First-principles data

Crystal & Space group & Case & Functional & Remark & Result \\
\hline
tetragonal Mo$_{5}$Ta$_{4}$ & I4/mmm, tetragonal & point defect Hf$_{\mathrm{Ta}}$, substituted fraction x = 1/12 & r²SCAN & - & D(E) averaged from about 0.4 eV below to about 0.4 eV above E$_{F}$ 0.685 states/eV per atom \\
tetragonal IrLaCa$_{2}$Sr & P4/mmm, tetragonal & - & GGA-PBEsol & - & D(E) averaged from about 0.4 eV below to about 0.4 eV above E$_{F}$ 0.740 states/eV per atom \\
rhombohedral In$_{2}$Sc$_{2}$S & R-3m, rhombohedral & - & GGA-PBEsol & - & D(E) averaged from about 0.4 eV below to about 0.4 eV above E$_{F}$ 0.611 states/eV per atom \\
orthorhombic RuB$_{2}$ & Pmmn, orthorhombic & point defect Y$_{\mathrm{Ru}}$, substituted fraction x = 1/8 & GGA-PBEsol & - & D(E) averaged from about 0.4 eV below to about 0.4 eV above E$_{F}$ 0.299 states/eV per atom \\
tetragonal Ni$_{5}$GeAs & P4/mmm, tetragonal & point defect As$_{\mathrm{i}}^{0}$, 28-site supercell & AM05 & - & D(E) averaged from about 0.4 eV below to about 0.4 eV above E$_{F}$ 0.640 states/eV per atom \\
monoclinic Pt$_{7}$Ru$_{5}$ & Cm, monoclinic & point defect v$_{\mathrm{Pt}}^{0}$ (site 1 of 7), 36-site supercell & HSE12 & - & D(E) averaged from about 0.4 eV below to about 0.4 eV above E$_{F}$ 0.620 states/eV per atom \\
rhombohedral Bi$_{3}$In$_{4}$SbO$_{8}$ & R-3m, rhombohedral & - & TM & doubtful & D(E) averaged from about 0.4 eV below to about 0.4 eV above E$_{F}$ 0.184 states/eV per atom \\
anti-CdI2-type Ta$_{2}$C & - & point defect Co$_{\mathrm{Ta}}$, substituted fraction x = 1/18 & r²SCAN & - & D(E) averaged from about 0.4 eV below to about 0.4 eV above E$_{F}$ 0.333 states/eV per atom \\
L12 Ni$_{3}$Ge & - & point defect Sb$_{\mathrm{Ni}}$, substituted fraction x = 1/24 & r2SCAN+rVV10+SOC & doubtful: the average over energy may be far from the value at the Fermi level itself, and can even change the other way & D(E) averaged from about 0.4 eV below to about 0.4 eV above E$_{F}$ 0.617 states/eV per atom \\
orthorhombic In$_{16}$Au$_{2}$AgNi$_{5}$ & I222, orthorhombic & - & GGA-PBEsol & - & D(E) averaged from about 0.4 eV below to about 0.4 eV above E$_{F}$ 0.444 states/eV per atom; mixing energy relative to Ag$_{3}$AuIn$_{8}$ and Ni$_{3}$AuIn$_{8}$ in the Ibam structure 5.096 meV per atom \\
tetragonal Zn$_{4}$Sc$_{5}$Mg & P4/mmm, tetragonal & - & r²SCAN & - & D(E) averaged from about 0.4 eV below to about 0.4 eV above E$_{F}$ 0.785 states/eV per atom \\
tetragonal NbBe$_{12}$ & I4/mmm, tetragonal & point defect Nb$_{\mathrm{Be}}^{0}$ (12-fold site), 52-site supercell & vdW-DF3-opt2 & - & D(E) averaged from about 0.4 eV below to about 0.4 eV above E$_{F}$ 0.209 states/eV per atom \\
rhombohedral Pt$_{3}$Li$_{4}$Si & R32, rhombohedral & point defect Ge$_{\mathrm{Si}}$, substituted fraction x = 1/4 & rMGGAC & - & D(E) averaged from about 0.4 eV below to about 0.4 eV above E$_{F}$ 0.255 states/eV per atom \\
CaAl3Ge & P1 & As substituting for Ge, 11.1% As & r²SCAN & - & D(E) averaged from about 0.4 eV below to about 0.4 eV above E$_{F}$ 0.389 states/eV per atom \\
rhombohedral Pt$_{2}$Nb$_{3}$Ta$_{3}$ & R32, rhombohedral & - & DFT-LDA & - & D(E) averaged from about 0.4 eV below to about 0.4 eV above E$_{F}$ 1.041 states/eV per atom \\
ZrTaNb4N6 & P3m1 & Sb substituting for Nb (site 4 of 4), 1 in 16 & WC & - & D(E) averaged from about 0.4 eV below to about 0.4 eV above E$_{F}$ 0.291 states/eV per atom \\
CoNi3Ge2Si2 & Amm2 & - & HSE & - & D(E) averaged from about 0.4 eV below to about 0.4 eV above E$_{F}$ 0.143 states/eV per atom \\
Ta2Ge & I4/mcm & - & r²SCAN & - & D(E) averaged from about 0.4 eV below to about 0.4 eV above E$_{F}$ 0.558 states/eV per atom \\
monoclinic Mo$_{2}$Nb$_{2}$C$_{3}$ & C2/m, monoclinic & - & HSE & doubtful: the cell isn't fully relaxed & D(E) averaged from about 0.4 eV below to about 0.4 eV above E$_{F}$ 0.326 states/eV per atom \\
orthorhombic Cu$_{3}$Au$_{2}$Pd$_{3}$ & Pmmm, orthorhombic & - & r²SCAN & - & D(E) averaged from about 0.4 eV below to about 0.4 eV above E$_{F}$ 0.452 states/eV per atom \\
tetragonal Zn$_{4}$Mg$_{5}$ & I4/mmm, tetragonal & point defect Cd$_{\mathrm{Zn}}$, substituted fraction x = 1/12 & r2SCAN+D3(BJ) & - & D(E) averaged from about 0.4 eV below to about 0.4 eV above E$_{F}$ 0.312 states/eV per atom \\
Ca6VO8 & I4/mmm & - & optB88-vdW+SOC & doubtful: the average over energy may be far from the value at the Fermi level itself, and can even change the other way & D(E) averaged from about 0.4 eV below to about 0.4 eV above E$_{F}$ 0.271 states/eV per atom \\
monoclinic CuCa$_{4}$ & Cc, monoclinic & point defect Ag$_{\mathrm{Cu}}$, substituted fraction x = 1/6 & HSE & - & D(E) averaged from about 0.4 eV below to about 0.4 eV above E$_{F}$ 0.744 states/eV per atom \\
tetragonal AuMoTi$_{2}$ & P4/mmm, tetragonal & point defect Mo$_{\mathrm{Ti}}^{0}$, 32-site supercell & HISS & - & D(E) averaged from about 0.4 eV below to about 0.4 eV above E$_{F}$ 0.556 states/eV per atom \\
monoclinic In$_{3}$Al$_{2}$Cu$_{3}$Ni$_{2}$ & Cm, monoclinic & - & DFT-LDA & - & D(E) averaged from about 0.4 eV below to about 0.4 eV above E$_{F}$ 0.323 states/eV per atom \\
orthorhombic CdIr$_{7}$ & Immm, orthorhombic & - & LDA+SOC & - & D(E) averaged from about 0.4 eV below to about 0.4 eV above E$_{F}$ 0.962 states/eV per atom \\
rhombohedral AlTi$_{17}$S$_{18}$ & R3m, rhombohedral & - & GFN1-xTB (tight binding) & - & D(E) averaged from about 0.4 eV below to about 0.4 eV above E$_{F}$ 2.406 states/eV per atom \\
orthorhombic Al$_{5}$CuAg$_{2}$ & Cmmm, orthorhombic & - & GGA-PBEsol & - & D(E) averaged from about 0.4 eV below to about 0.4 eV above E$_{F}$ 0.361 states/eV per atom \\
YLu2Sc3Pd6 & Immm & - & optB88-vdW & - & D(E) averaged from about 0.4 eV below to about 0.4 eV above E$_{F}$ 0.675 states/eV per atom \\
trigonal TiMn$_{2}$AgLiSe$_{6}$ & P312, trigonal & - & GGA-PBEsol & - & D(E) averaged from about 0.4 eV below to about 0.4 eV above E$_{F}$ 0.576 states/eV per atom; spin polarisation in the vicinity of the Fermi level 17.91 %; largest single-site spin moment (m$_{max}$) 3.584 μ_B; mixing energy relative to Ag$_{2}$Mn$_{2}$TiSe$_{6}$ and Li$_{2}$Mn$_{2}$TiSe$_{6}$ in the P-31m structure 0.220 meV per atom \\
tetragonal MnB & I4$_{1}$/amd, tetragonal & - & N12 & - & D(E) averaged from about 0.4 eV below to about 0.4 eV above E$_{F}$ 0.737 states/eV per atom; spin polarisation in the vicinity of the Fermi level 24.27 %; largest single-site spin moment (m$_{max}$) 1.725 μ_B \\
orthorhombic RhScAs & Pnma, orthorhombic & - & vdW-DF-C09 & - & D(E) averaged from about 0.4 eV below to about 0.4 eV above E$_{F}$ 0.611 states/eV per atom \\